We ran r2SCAN+rVV10 on a free-standing (110) film of 6 cation layers cut from rutile (P42/mnm) TiO2 (2×1 cell, bare, doped with 2 Y for Ti and 1 O vacancy per 38 Å² cell, dopants in the second cation layer) (remark: not checked against measurements) and found that its solution energy (taking up bixbyite Y2O3 and giving off rutile TiO2) is 0.665 eV per Y and its change in E_vac(dopant side) − E_vac(far side) due to doping is 0.24 eV.